Computed values

Ge11Si [No. 156], neutral copper at an interstitial site (Cu_i), supercell of 36 atoms
functional: optB88-vdW
remark: doubtful
total spin magnetic moment of the cell: 0.325 μB
largest on-site spin moment: 0.046 μB

Ti2C [No. 227], boron dopant on a carbon site (BC), doped with 25% boron
functional: rSCAN
DOS within ~0.4 eV of EF: 0.569 states/eV per atom

Ga2AlN3(11-20) surface [No. 156], 4.8 Å thick layer
functional: HSE06
ionization potential (IP): 6.2 eV

Ga2Al3P5 [No. 8]
functional: r2SCAN
atomic volume: 20 Å^3/atom